Calculated properties

* clean Nb(110) surface after uptake of 4.3 Br atoms/nm², reaction HBr(g) → Br(surface) + 1/2 H2(g), 0.92 nm² cell: r²SCAN+rVV10 (remark: this method missed its lab check) ΔE$_{r}$ averaged over coverage from 0 to this value -2.98 eV